DFT results

| Formula | System | Theory | Remark | Quadrupole coupling C_Q of ¹⁷O [MHz] |
|---|---|---|---|---|
| amorphous InGaZnO4 of low density (4.75 g/cm³) | O atom (bonded to 1 In, 1 Ga and 2 Zn at 1.92 to 2.14 Å), defect-free, quenched sample 7 | LAK on r2SCAN geometries | such values missed their lab check; a learned potential made the glass | -2.16 |